Simulation summary

## ordered Sc0.75In0.25N (I4/mmm, #139), -2% uniaxial deformation along [001]
GGA-PBEsol results
strain energy: 4.784 meV/atom
uniaxial stress (+ tensile, − compressive): -6.705 GPa